First-principles data

At the transition-state theory on optB88-vdW//r2SCAN+rVV10 level, the reaction Si3H8 → SiH2(SiH3)* + SiH3* on OH-terminated amorphous HfO2 (6.7 OH nm⁻²) (1.19 nm² cell, gas at 10 Pa) (remark: r2SCAN+rVV10 missed its lab check on sticking probabilities; a higher saddle may lie on the way; a lower path may exist; one patch of a glass that a learned potential made; other bonds change too; with estimated vibrations) shows a log k (base 10, k in s⁻¹) for the surface reaction from the adsorbed state at 250 °C of -0.4.